Task: estimate the DFT (r2SCAN) result for a titanium-on-chromium substitution (next to 2 Br and 4 Te) in a sheet of Cr2Te2BrI (substituted fraction x = 1/12) (remark: doubtful).
Answer: work function Φ 5.48 eV